Computed values

[PBEsol with spin–orbit coupling + Landauer transport] Sn at the Σ5(001) twist GB in fcc Ir, substitutional solute on the Ir site, 1.35 atoms nm⁻² (remark: the same calculation in r2SCAN missed its lab check on pure metals' clean boundaries; may not be converged): increase in resistance-area product over the clean boundary = 0.114 fΩ m², AR = 0.726 fΩ m², mean electron reflectance = 58.3 %, Landauer conductance per unit cross-sectional area = 0.8026 ×10¹⁵ S/m²
[PBEsol + Landauer transport] symmetric Σ9 (221)[1-10] tilt boundary with Ta-for-Ni substitution in NiAl (CsCl prototype), number of solute atoms per unit GB area = 4.06 nm⁻² (remark: the same calculation in r2SCAN missed its lab check on pure metals' clean boundaries; a lower structure may exist; may not be converged): increase in resistance-area product over the clean boundary = 0.080 fΩ m², AR = 1.14 fΩ m², mean electron reflectance = 54.9 %, Landauer conductance per unit cross-sectional area = 0.4797 ×10¹⁵ S/m²
[PBEsol with spin–orbit coupling + Landauer transport] Ru at the Σ3 (112)[1-10] symmetric tilt grain boundary (coherent twin) in bcc W, substituting for W, 1.36 solute atoms per nm² (remark: the same calculation in r2SCAN missed its lab check on pure metals' clean boundaries; the functionals differ widely on the added resistance; may not be converged): increase in resistance-area product over the clean boundary = -0.030 fΩ m², AR = 1.16 fΩ m², mean electron reflectance = 47.5 %, Landauer conductance per unit cross-sectional area = 0.4106 ×10¹⁵ S/m²
[r2SCAN + Landauer transport] F solute at the Σ9 (114)[1-10] STGB in fcc Rh, substitutional solute on the Rh site, 0.82 atoms nm⁻² (remark: this method missed its lab check on pure metals' clean boundaries; may not be converged): increase in resistance-area product over the clean boundary = 0.009 fΩ m², AR = 0.419 fΩ m², mean electron reflectance = 49.9 %, Landauer conductance per unit cross-sectional area = 1.191 ×10¹⁵ S/m²
[PBEsol + Landauer transport] fluorine at a Σ3 (112)[1-10] symmetrical tilt grain boundary in face-centered cubic aluminum, substitutional solute on the Al site, 2.56 atoms nm⁻² (remark: the same calculation in r2SCAN missed its lab check on pure metals' clean boundaries; may not be converged): increase in resistance-area product over the clean boundary = 0.159 fΩ m², AR = 0.455 fΩ m², mean electron reflectance = 40.5 %, Landauer conductance per unit cross-sectional area = 0.8894 ×10¹⁵ S/m²
[LAK + Landauer transport] W at the Σ11 [1-10] symmetric tilt grain boundary with (332) boundary plane in fcc Cu, substitutional solute on the Cu site, 0.83 atoms nm⁻² (remark: the same calculation in r2SCAN missed its lab check on pure metals' clean boundaries; may not be converged): increase in resistance-area product over the clean boundary = 0.216 fΩ m², AR = 0.402 fΩ m², mean electron reflectance = 31.1 %, Landauer conductance per unit cross-sectional area = 0.7718 ×10¹⁵ S/m²
[PBEsol + Landauer transport] Ni substituting for Si at the (113) twin boundary in C54 TiSi2, 1.4 at./nm² of solute, a < b < c (remark: the same calculation in r2SCAN missed its lab check on pure metals' clean boundaries; may not be converged): increase in resistance-area product over the clean boundary = 0.14 fΩ m², AR = 1.79 fΩ m², mean electron reflectance = 51.9 %, Landauer conductance per unit cross-sectional area = 0.2890 ×10¹⁵ S/m²
[PBEsol + Landauer transport] Sn at the (11-24)[1-100] symmetric tilt grain boundary in hcp Ru, substitutional solute on the Ru site, 1.55 atoms nm⁻² (remark: the same calculation in r2SCAN missed its lab check on pure metals' clean boundaries; may not be converged): increase in resistance-area product over the clean boundary = -0.048 fΩ m², AR = 0.693 fΩ m², mean electron reflectance = 54.9 %, Landauer conductance per unit cross-sectional area = 0.7921 ×10¹⁵ S/m²
[r2SCAN + Landauer transport] Zn substituting for Ni at the (011) twin boundary in MnP-type NiSi, 3.01 solute atoms per nm² (remark: this method missed its lab check on pure metals' clean boundaries; may not be converged): increase in resistance-area product over the clean boundary = 0.040 fΩ m², AR = 1.88 fΩ m², mean electron reflectance = 51.4 %, Landauer conductance per unit cross-sectional area = 0.2735 ×10¹⁵ S/m²
[r2SCAN + Landauer transport] Ru-doped Σ7 (321)[-111] symmetric tilt grain boundary of bcc Mo, substitutional solute on the Mo site, 2.69 atoms nm⁻² (remark: this method missed its lab check on pure metals' clean boundaries; the solute changed the boundary's structure; may not be converged): increase in resistance-area product over the clean boundary = 0.063 fΩ m², AR = 0.830 fΩ m², mean electron reflectance = 49.7 %, Landauer conductance per unit cross-sectional area = 0.5988 ×10¹⁵ S/m²